Calculated properties

Calculations on TiNi3 [P2_1/m] with MEAM (force field) yield a shear modulus (Hill average) of 72.00 GPa, a Young's modulus (Hill average) of 185.7 GPa, an energy relative to the I4/mmm structure of -21.95 meV/atom, a Poisson's ratio (Hill average) of 0.289, a longitudinal speed of sound in a polycrystal of 5.619 km/s and a transverse speed of sound in a polycrystal of 3.059 km/s.
Calculations on FePdS2 [P-6m2] with HISS yield a theoretical band gap of 0.0 eV.
Calculations on MgPdAu6 [I4/mmm] (biaxially strained by -0.8% in the (001) plane) with r2SCAN meta-GGA yield a strain normal to the (001) plane of 1.289 %.
With DFT (PBEsol), we obtain for Sc2Al3BN6 [R3] (+3% biaxial strain in the (0001) plane, other dimensions held) an energy relative to the unstrained cell of 24.88 meV/atom and a mean in-plane stress, positive in tension of 12.11 GPa.